Simulation summary

trigonal ZrHf2SSe5 (space group P3m1) by r2SCAN -> calculated minimum direct energy gap 1.416 eV